Calculated properties

Compound  Functional  Result
monolayer GeSe on Au(111)  r²SCAN+rVV10  unrelaxed separation energy per unit area 0.933 J m-2; interlayer distance 2.74 angstrom; WF of the contact 5.27 eV; vacuum level with the sheet relative to that without it -0.626 eV
Ge(110)/VGe2 interface  r2SCAN meta-GGA  specific interfacial energy 0.906 J m-2